formula; symmetry; case; theory; remark; result
InMnRb6O6; P21; temperature: 300; Boltzmann equation in PET-OMat, on a structure that the potential relaxed and DFT didn't; without scattering by spins; "lattice thermal conductivity κb at room temperature from BTE calculations with an ML potential 0.39 W/m·K; c-axis lattice thermal conductivity at room temperature from the Boltzmann transport equation with a machine-learned potential 0.47 W/m·K"
Mn2Fe2AsSe2; P21/m; -; r2SCAN; the magnetic order is undecided; net spin moment 0.00 μ_B/atom